Compound, Space group, System, Functional, Remark, Result
3R-NbS2, R3m, P = 4 GPa, vdW-DF-cx, -, density of states within about 0.2 eV of the Fermi level 0.881 states/eV per atom; mean Fermi velocity 2.555 10⁵ m/s
tetragonal Cd1 Cu2 Se4 Si1, I-42m, -, WC, -, energy of formation -0.36 eV/atom
orthorhombic In1 O4 Ta1, Cmcm, under biaxial strain of -0.8% in the (001) plane, HSE06, -, mean electron mass 0.57 m_e
orthorhombic Ni7 Pd1 Pt1 Ru3, Pmmm, -, r2SCAN, doubtful: it includes the strain energy of another functional's geometry, energy of formation 0.21 eV/atom
triclinic C4H5N3O2, P1, P = 4 GPa, sX-LDA, -, calculated band gap 2.42 eV
rhombohedral F2 La2 O1 Se1, R-3m, P = 8 GPa, HSE06, -, calculated band gap 3.97 eV
tetragonal ordered Mn2CoSn0.5Si0.5, P-4m2, -, PBEsol+DMFT, -, largest lasting moment of a d shell in the paramagnet 3.080 μB; largest instantaneous moment of a d shell 3.331 μB
rhombohedral Ag2 Bi1 Cl6 Tl1, R-3, -, HSE06, -, calculated band gap 4.08 eV
Ba2SnI6, R-3m, on the lattice of Sr2SnI6, r2SCAN, doubtful, hole mass (harmonic mean over directions) 1.672 m_e
orthorhombic Si1 Zr1, Cmmm, in the unit cell of TiSi, r2SCAN, -, bulk modulus 262 GPa
hexagonal Br1 Cl2 Cs3, P-6m2, -, PET-OMat-S (machine-learned potential), -, lowest optical phonon at the zone centre (negative if imaginary) 27.94 cm⁻¹
monoclinic NbTe2, C2/m, uniaxially strained by +1.5% along [010], SevenNet-l3i5 (machine-learned potential), -, "energy relative to the unstrained cell 0.870 meV/atom; uniaxial stress, positive in tension 0.652 GPa"
trigonal C1 Se2, P-3m1, -, WC, -, density of states within about 0.2 eV of the Fermi level 0.582 states/eV per atom; mean Fermi velocity 5.997 10⁵ m/s
rhombohedral In1 Se1 Sn1, R-3m, -, optB88-vdW, -, volume 32.8 Å³/atom
orthorhombic CaZrO3, Pnma, -, r2SCAN, -, longest distance from O to its first shell of neighbours 2.449 Å
rhombohedral Ag2 Mn1 O6 Te1, R3, -, HSE06, -, net moment 0.30 μB/atom